First-principles data

formula & symmetry & case & method & remark & result \\
\hline
tetragonal barium peroxide & - & Si substituting for O (Si$_{O}$), substituted fraction x = 1/16 & TM & - & calculated largest gap near E$_F$ 1.094 eV; calculated energy of the lowest unoccupied state relative to the highest occupied state 0.465 eV \\
ordered NbWS$_{2.5}$Se$_{1.5}$ & P1 & As substituting for Se (As$_{Se}$) (site 3 of 3), substituted fraction x = 1/6 & HSE06 & doubtful: it includes the strain energy of another functional's geometry & energy of substitution 1.76 eV \\
W$_3$B$_2$ & P4/mbm & neutral missing W atom (V$_{W}$) (6-fold site), periodic cell with 30 atoms & r²SCAN & - & density of states N(E) averaged over approximately E$_F$ ± 0.4 eV 0.391 states/eV per atom \\
NbTa$_2$TiC$_4$ & P4/mmm & neutral antisite Ti on the Ta sublattice (Ti$_{Ta}$), periodic cell with 32 atoms & PBEsol & - & density of states N(E) averaged over approximately E$_F$ ± 0.4 eV 0.314 states/eV per atom \\
Al$_4$Pt$_3$Co & R3 & - & EAM (force field) & - & maximum zone-centre vibrational frequency of the computational cell 323.7 cm^-1; alloy formation enthalpy from the P213 parent compounds PtAl and CoAl -12.89 meV atom⁻¹ \\
delta′-dititanium nitride & I4$_1$/amd & Y substituting for Ti (Y$_{Ti}$), substituted fraction x = 1/20 & vdW-DF2 & doubtful: it includes the strain energy of another functional's geometry & energy of substitution 1.11 eV \\
In$_4$Ag & I4/m & (1 1 0) face, thickness t = 19.5 Å & HSE06 & - & calculated E$_{gap}$ 0.00 eV \\
Al$_5$CoRh$_4$ & P4/mmm & - & LDA & doubtful: it includes the strain energy of another functional's geometry & ΔH$_f$ -1.02 eV atom⁻¹ \\
TaFeSi & Pnma & (100) surface, 6.1 Å film & r²SCAN & - & density of states N(E) averaged over approximately E$_F$ ± 0.2 eV 0.684 states/eV per atom; degree of spin polarisation around E$_F$ 2.21 %; largest local spin magnetic moment μ$_{spin}$ 2.863 μ_B \\
ordered Hf$_{0.5}$Zr$_{0.5}$S$_2$ & C2/m & 2D form, 1L & rVV10 & - & cleaving energy 0.36 J m⁻² \\
NiSrF$_6$ & R-3m & (11-20) face, thickness t = 7.1 Å & HISS & - & IP 11.90 eV \\
Al$_2$In$_3$Ti$_3$ & P-62m & (10-10) face, thickness t = 6.4 Å & r2SCAN+rVV10 & - & surface energy per unit area 1.62 J m⁻² \\
Al$_5$Co$_2$Ti & I4/mmm & - & LDA & - & density of states N(E) averaged over approximately E$_F$ ± 0.4 eV 0.503 states/eV per atom \\
La5PSe4 & I4/mmm & - & HISS & - & density of states N(E) averaged over approximately E$_F$ ± 0.2 eV 0.375 states/eV per atom \\
CuNiTi$_4$ & P4/mmm & - & optPBE-vdW & - & density of states N(E) averaged over approximately E$_F$ ± 0.4 eV 0.809 states/eV per atom \\
Cu$_2$RhBa$_2$ & R-3m & - & PBEsol & - & density of states N(E) averaged over approximately E$_F$ ± 0.4 eV 0.823 states/eV per atom \\
Au$_2$CuAg$_5$ & Pmm2 & - & MACE-MPA-0 (machine-learned potential) & - & polycrystalline shear wave velocity 1.482 km s⁻¹; elastic-constant Debye temperature T$_D$ 192.3 K \\
Sc3Ag3Te2Se4 & C2/m & - & r²SCAN & - & harmonic average of the effective mass of holes over crystal directions 0.290 m_0; modulus of rigidity (Hill average) 21.15 GPa; Young's modulus E in the Hill approximation 57.04 GPa; alloy formation enthalpy from the P-3m1 parent compounds ScAgTe$_2$ and ScAgSe$_2$ 7.460 meV atom⁻¹; Voigt-Reuss-Hill Poisson ratio ν$_{VRH}$ 0.348; longitudinal wave speed c$_L$ in a polycrystal 3.864 km s⁻¹ \\
PdCsBr$_3$ & C2/c & - & LDA & - & effective mass of electrons 0.77 m_0 \\
Y4Ni4Ga & C2/m & - & PBEsol & - & mean atomic volume 18.6 Å3/atom \\
A15 Mo3Si & Pm-3n & In substituting for Si, 25% In & HSE06 & - & density of states N(E) averaged over approximately E$_F$ ± 0.4 eV 0.388 states/eV per atom \\
Rh$_2$Mo & Pnma & (1 0 0) face, thickness t = 9.4 Å & PBEsol & - & surface energy per unit area 2.98 J m⁻² \\
MoCs$_2$OCl$_5$ & I4mm & (1 0 0) face, thickness t = 14.3 Å & r2SCAN+D3(BJ) & - & net magnetization 0.11 Bohr magnetons per atom \\
HfRuSi & Pnma & - & PBEsol & - & elastic-constant Debye temperature T$_D$ 380.7 K \\
GaLa$_5$Se$_4$ & I4/m & (1 0 0) face, thickness t = 9.6 Å & HSE06 & - & workfunction 2.51 eV \\
Pd5Ag2Bi & C2/m & neutral Ag-on-Pd antisite (next to 4 Ag, 2 Bi and 6 Pd), 32-atom cell, from the pure elements & r²SCAN & - & energy of formation 0.38 eV \\
Al$_6$Cu$_2$CoIr & P3m1 & - & r²SCAN & - & density of states N(E) averaged over approximately E$_F$ ± 0.4 eV 0.263 states/eV per atom \\
Ru2BiPb3 & C2/m & - & r²SCAN & - & ρ$_{calc}$ 11.19 g/cc; avg. NN distance r$_{NN}$ 2.689 angstrom; unit-cell edge length a 13.32 angstrom; cell parameter along the b axis 6.764 angstrom; lattice parameter c 9.503 angstrom; lattice parameter β (conventional cell) 134.3 ° \\
2H-CuScO$_2$ & P6$_3$/mmc & vanadium substituting for Sc, substituted fraction x = 1/8 & r2SCAN+rVV10 & doubtful: the run may have ended in a false, metastable or unconverged electronic or spin state & energy of substitution 3.40 eV \\
RuNbTa$_2$ & Fm-3m & (1 1 0) face, thickness t = 9.0 Å & PBEsol & - & workfunction 4.59 eV \\
Sn$_3$Ge$_8$Si & P3m1 & Al substituting for Si (Al$_{Si}$), substituted fraction x = 1/4 & HSE06 & - & calculated energy of the lowest unoccupied state relative to the highest occupied state 0.000 eV \\
AlZn$_3$Sc$_4$ & R-3m & neutral antisite Zn on the Sc sublattice (Zn$_{Sc}$) (8-fold site), 32-atom cell, chemical potentials of the pure elements & r2SCAN+D3(BJ) & - & energy of formation 1.04 eV \\